DFT results

formula & case & functional & remark & result \\
\hline
amorphous HfO2 with 6.7 OH per nm² & reaction O-H* + Hf(NMe2)4 → O-Hf(NMe2)3* + HNMe2 (Hf(NMe2)4 = tetrakis(dimethylamido)hafnium) at a full inhibitor layer of hexanethiol (bound by HexSH + OH* → C6H13S* + H2O; 4.2 per nm²), less one molecule per cell,, 1.19 nm² cell, gas at 10 Pa & transition-state theory on HSE06-D3(BJ)//r²SCAN+rVV10 & not checked against measurements; from a constrained structure, not a true saddle; one patch of a glass that a learned potential made; the separated products may be too high; the top may be a constrained point on the way into the layer; with estimated vibrations & log₁₀ of the net reaction rate per surface site (s⁻¹) at 150 °C, side reactions ignored -13.9; log₁₀ of the net reaction rate per surface site (s⁻¹) at 250 °C, side reactions ignored -12.3 \\
(110)-oriented Mo with a (2×1) superstructure of O in threefold hollows (one O per two surface Mo atoms) & reaction Hf(NEtMe)4 → Hf(NEtMe)3* + NEtMe* (Hf(NEtMe)4 = tetrakis(ethylmethylamido)hafnium), in-plane cell area 1.12 nm², pressure of the gas 10 Pa & transition-state theory on rev-vdW-DF2//r²SCAN+rVV10 & this method missed its lab check on sticking probabilities; a lower path may exist; crowded by its periodic images; the product can fall back, so it assumes a further step that takes 1 s & log₁₀ of the net reaction rate per surface site (s⁻¹) at 150 °C, side reactions ignored -1.0; log₁₀ of the net reaction rate per surface site (s⁻¹) at 250 °C, side reactions ignored -1.0; log₁₀ of the net reaction rate per surface site (s⁻¹) at 350 °C, side reactions ignored -3.3; log₁₀ of the net reaction rate per surface site (s⁻¹) at 450 °C, side reactions ignored -5.7 \\
clean TiN(100) & reaction Ru(EtCp)2 → C14H17Ru* + H* (by C-H scission, on the surface's metal atoms; Ru(EtCp)2 = bis(ethylcyclopentadienyl)ruthenium) at a full inhibitor layer of p-toluidine (bound by toluidine → C7H8N* + ½ H2; 5.6 per nm²), in-plane cell area 1.78 nm², pressure of the gas 10 Pa & transition-state theory on rev-vdW-DF2//r²SCAN+rVV10 & not checked against measurements; a surface atom is drawn up, over an unknown barrier; from a constrained structure, not a true saddle; its electronic state is in doubt; the final products' energy is unknown; with estimated vibrations & log₁₀ of the net reaction rate per surface site (s⁻¹) at 150 °C, side reactions ignored -80.4; log₁₀ of the net reaction rate per surface site (s⁻¹) at 250 °C, side reactions ignored -65.2; log₁₀ of the net reaction rate per surface site (s⁻¹) at 350 °C, side reactions ignored -54.9 \\
Cu (111), bare & reaction Si2Cl6 → Si(SiCl3)Cl2* + Cl* at a full inhibitor layer of aniline (bound by aniline → C6H6N* + ½ H2; 5.4 per nm²), less one molecule per cell,, in-plane cell area 1.48 nm², pressure of the gas 10 Pa & transition-state theory on r²SCAN+rVV10 & not checked against measurements; the product can fall back, so it assumes a further step that takes 1 s; with estimated vibrations & log₁₀ of the net reaction rate per surface site (s⁻¹) at 250 °C, side reactions ignored -14.9; log₁₀ of the net reaction rate per surface site (s⁻¹) at 400 °C, side reactions ignored -11.6; log₁₀ of the net reaction rate per surface site (s⁻¹) at 550 °C, side reactions ignored -10.1 \\
W (110), bare & reaction [C4H9S]* + Ta(NtBu)(NMe2)3 → NMe2* + [C4H9S]Ta(NtBu)(NMe2)2 (Ta(NtBu)(NMe2)3 = (tert-butylimido)tris(dimethylamido)tantalum) at a full inhibitor layer of butanethiol (bound by BuSH → C4H9S* + ½ H2; 6.1 per nm²), less one molecule per cell,, in-plane cell area 1.48 nm², pressure of the gas 10 Pa & transition-state theory on r²SCAN+rVV10 & not checked against measurements; from a constrained structure, not a true saddle; the final products' energy is unknown; the reference layer relaxed to a lower form; with estimated vibrations & log₁₀ of the net reaction rate per surface site (s⁻¹) at 150 °C, side reactions ignored -66.8; log₁₀ of the net reaction rate per surface site (s⁻¹) at 250 °C, side reactions ignored -55.3; log₁₀ of the net reaction rate per surface site (s⁻¹) at 350 °C, side reactions ignored -47.5 \\
Ru (0001), bare & reaction Ru(EtCp)2 → C14H17Ru* + H* (by C-H scission; Ru(EtCp)2 = bis(ethylcyclopentadienyl)ruthenium) at a full inhibitor layer of benzoic acid (bound by PhCOOH → C7H5O2* + ½ H2; 1.9 per nm²), less one molecule per cell,, in-plane cell area 1.57 nm², pressure of the gas 10 Pa & transition-state theory on optB88-vdW//r²SCAN+rVV10 & not checked against measurements; an unconfirmed saddle; no path to this product was searched; the inhibitors move aside, over an unknown barrier; with estimated vibrations & log₁₀ of the net reaction rate per surface site (s⁻¹) at 150 °C, side reactions ignored 0.1; log₁₀ of the net reaction rate per surface site (s⁻¹) at 250 °C, side reactions ignored 2.5; log₁₀ of the net reaction rate per surface site (s⁻¹) at 350 °C, side reactions ignored 3.9 \\
amorphous SiO2 with 4.1 OH per nm², carrying the product of O-H* + Mo(MeCp)(CO)2(NO) → O-Mo(CO)2(NO)* + MeCpH & reaction Mo(CO)2(NO)* + H2 → MoH(CO)2(NO)* + H* (with that H on an atom that held the fragment), in-plane cell area 1.45 nm², pressure of the gas 10 Pa & transition-state theory on rev-vdW-DF2//r²SCAN+rVV10 & not checked against measurements; one patch of a glass that a learned potential made; the product can fall back, so it assumes a further step that takes 1 s; the slab has a lower form; with estimated vibrations & log₁₀ of the net reaction rate per surface site (s⁻¹) at 150 °C, side reactions ignored -19.6; log₁₀ of the net reaction rate per surface site (s⁻¹) at 250 °C, side reactions ignored -17.9; log₁₀ of the net reaction rate per surface site (s⁻¹) at 350 °C, side reactions ignored -16.7; log₁₀ of the net reaction rate per surface site (s⁻¹) at 450 °C, side reactions ignored -15.9 \\
amorphous Al2O3 with 7.2 OH per nm² & reaction O-[C5H10F3Si]* + MoCl5 → O-MoCl4* + [C5H10F3Si]Cl at a full inhibitor layer of (dimethylamino)dimethyl(3,3,3-trifluoropropyl)silane (bound by SiMe2(C2H4CF3)(NMe2) + H* → SiC5H10F3* + C2H7N; 1.8 per nm²), 1.11 nm² cell, gas at 10 Pa & transition-state theory on optB88-vdW//r²SCAN+rVV10 & not checked against measurements; a higher saddle may lie on the way; an unconfirmed saddle; one patch of a glass that a learned potential made; other bonds change too; the slab has a lower form; with estimated vibrations & log₁₀ of the net reaction rate per surface site (s⁻¹) at 250 °C, side reactions ignored -4.8; log₁₀ of the net reaction rate per surface site (s⁻¹) at 400 °C, side reactions ignored -4.3; log₁₀ of the net reaction rate per surface site (s⁻¹) at 550 °C, side reactions ignored -4.0 \\
OH-terminated a-MoO$_{3}$ (4.1 OH/nm²) as a model for molybdenum native oxide & reaction Ru(tmm)(CO)3 → Ru(tmm)(CO)2* + CO (Ru(tmm)(CO)3 = tricarbonyl(trimethylenemethane)ruthenium), in-plane cell area 1.46 nm², pressure of the gas 10 Pa & transition-state theory on rev-vdW-DF2//r²SCAN+rVV10 & this method missed its lab check on sticking probabilities; an approximate top, which may be no true saddle; its electronic state is in doubt; one patch of a glass that a learned potential made & log₁₀ of the net reaction rate per surface site (s⁻¹) at 150 °C, side reactions ignored -10.6; log₁₀ of the net reaction rate per surface site (s⁻¹) at 250 °C, side reactions ignored -8.5; log₁₀ of the net reaction rate per surface site (s⁻¹) at 350 °C, side reactions ignored -7.1; log₁₀ of the net reaction rate per surface site (s⁻¹) at 450 °C, side reactions ignored -6.0 \\
amorphous Ta$_{2}$O$_{5}$ with 4.7×10¹⁴ OH/cm² & reaction O-H* + Ru(cymene)(chd) → O-Ru(chd)(cymene·H)* (Ru(cymene)(chd) = (1,3-cyclohexadiene)(p-cymene)ruthenium), in-plane cell area 1.27 nm², pressure of the gas 10 Pa & transition-state theory on rev-vdW-DF2//r²SCAN+rVV10 & this method missed its lab check on sticking probabilities; a lower path may exist; one patch of a glass that a learned potential made; the product can fall back, so it assumes a further step that takes 1 s; the slab has a lower form; with estimated vibrations & log₁₀ of the net reaction rate per surface site (s⁻¹) at 150 °C, side reactions ignored -15.6; log₁₀ of the net reaction rate per surface site (s⁻¹) at 250 °C, side reactions ignored -15.8; log₁₀ of the net reaction rate per surface site (s⁻¹) at 350 °C, side reactions ignored -16.0; log₁₀ of the net reaction rate per surface site (s⁻¹) at 450 °C, side reactions ignored -16.1 \\